DFT results

At the B3LYP-D4/C-PCM level, the intermediate in the aqueous cleavage of the Si-N bond of Si(OH)3-NH2 (a cluster model of silicon nitride) by water (2 further explicit waters, in pure water, associative path; at this point: adduct) shows an internuclear distance of the scissile Si–N bond to the leaving group of 1.987 Å.